* K2NaSb in P63mc: DFT-LDA (remark: doubtful: the cell and its end members may not have kept one structure) mixing energy relative to Na3Sb and K3Sb in the P63/mmc structure 32.52 meV atom⁻¹
* K5NaSb2 in P3m1: DFT-LDA mixing energy relative to Na3Sb and K3Sb in the P63/mmc structure 18.10 meV atom⁻¹